trigonal CuPt7Zn [P312] by r²SCAN → density of states N(E) averaged over approximately EF ± 0.4 eV 0.793 states/eV per atom, isotropic shear modulus μ (Hill approximation) 77.65 GPa, isotropic Young's modulus in the Voigt–Reuss–Hill (VRH) scheme 210.6 GPa, mixing energy relative to Pt7Cu2 and Pt7Zn2 in the P-31m structure -13.90 meV/atom, Poisson's ratio νH in the Hill approximation 0.356, speed of sound (longitudinal, polycrystalline) 4.308 km s⁻¹
La2Ag4InGa3 [P-4m2], neutral La vacancy, 30-atom cell, from the pure elements by GGA-PBEsol → formation energy E_f 3.75 eV
rhombohedral Co2Pd3 [R-3m], (10-11)-oriented surface, 4.6 Å slab by SevenNet-l3i5 (machine-learned potential) → surface energy 1.50 J/m2
Zr2VGe6 [C222] by HSE12s → computed energy gap 0.00 eV